Formula	Space group	Case	Method	Surface energy per unit area [J m-2]
Mg<sub>4</sub>ON<sub>2</sub>	Fd-3m	(100) slab	r2SCAN+rVV10	1.57
PdSbO4	I41md	(100) surface	DFT-r2SCAN	0.86